crystal	space group	functional	theoretical band gap [eV]
ordered Hf0.5Zr0.5C	P4/mmm	r²SCAN	0.00
Sr4FePtO8	Cmmm	r2SCAN+U	0.00
α-HC(NH2)2SnI3	Amm2	r²SCAN	0.82
AgFeP2O7	P21/c	r2SCAN+U	2.15